Cu2MgCo3O8 (R-3m) / r²SCAN (remark: the magnetic order is undecided) / net magnetization: 0.21 Bohr magnetons per atom